Simulation summary

Calculations on the aqueous equilibrium [Cd(C3H2O4)(H2O)6] + C3H2O4²⁻ ⇌ [Cd(C3H2O4)2(H2O)3]²⁻ + 3 H2O (ligand, in any protonation state: malonate) with ωB97M-V/SMD//B3LYP-D4 with no outer waters (remark: this method missed its lab check; the method's mean absolute error on like measurements is 9.3 log units) yield a log10 of the binding constant at 25 °C of 9.9 and a standard Gibbs energy of reaction at 25 °C of -56.7 kJ/mol.
With ωB97M-V/SMD//B3LYP-D4 with no outer waters, we obtain for [Ir(H$_{2}$O)$_{6}$]³⁺ + C$_{6}$H$_{5}$N$_{3}$ ⇌ [Ir(C$_{6}$H$_{5}$N$_{3}$)(H$_{2}$O)$_{5}$]³⁺ + H$_{2}$O in water (ligand, in any protonation state: benzotriazole) (remark: this method missed its lab check; the method's mean absolute error on like measurements is 9.3 log units) a log10 of the binding constant at 25 °C of 9.4 and a standard Gibbs energy of reaction at 25 °C of -53.7 kJ/mol.
Calculations on the aqueous equilibrium [Ti(H2O)6]³⁺ + H2PO4⁻ ⇌ [Ti(H2PO4)(H2O)5]²⁺ + H2O (ligand, in any protonation state: phosphate) with ωB97M-V/SMD//B3LYP-D4 with no outer waters (remark: this method missed its lab check; the method's mean absolute error on like measurements is 9.3 log units) yield a log10 of the binding constant at 25 °C of 9.9 and a standard Gibbs energy of reaction at 25 °C of -56.7 kJ/mol.
Calculations on the aqueous-phase ligand substitution step [Pt(C$_{2}$H$_{3}$N$_{3}$)(H$_{2}$O)$_{3}$]²⁺ + C$_{2}$H$_{3}$N$_{3}$ ⇄ [Pt(C$_{2}$H$_{3}$N$_{3}$)$_{2}$(H$_{2}$O)$_{2}$]²⁺ + H$_{2}$O (ligand, in any protonation state: 1,2,4-triazole) with DLPNO-CCSD(T)/CBS//B3LYP-D4 plus ωB97M-V/SMD solvation with no outer waters (remark: the same calculation in ωB97M-V/SMD missed its lab check; the method's mean absolute error on like measurements is 9.5 log units) yield a log10 of the binding constant at 25 °C of 12.6.
With LC-ωPBE-D3(BJ)/SMD//B3LYP-D4 with no outer waters, we obtain for the reaction [Ce(C$_{3}$H$_{2}$O$_{4}$)(H$_{2}$O)$_{8}$]⁺ + C$_{3}$H$_{2}$O$_{4}$²⁻ ⇌ [Ce(C$_{3}$H$_{2}$O$_{4}$)$_{2}$(H$_{2}$O)$_{4}$]⁻ + 4 H$_{2}$O in aqueous solution (ligand, in any protonation state: malonate) (remark: the same calculation in ωB97M-V/SMD missed its lab check; the method's mean absolute error on like measurements is 10.4 log units) a log10 of the binding constant at 25 °C of 14.0.
With r2SCAN-D4/SMD//B3LYP-D4 with no outer waters, we obtain for the aqueous complexation reaction Hg(CH$_{3}$N$_{5}$)(OH)(H$_{2}$O)$_{2}$⁺ + CH$_{2}$N$_{5}$⁻ = Hg(CH$_{2}$N$_{5}$)$_{2}$(H$_{2}$O)$_{2}$⁰ + H$_{2}$O (ligand, in any protonation state: 5-aminotetrazolate) (remark: the same calculation in ωB97M-V/SMD missed its lab check; the method's mean absolute error on like measurements is 10.1 log units) a log10 of the binding constant at 25 °C of 9.6.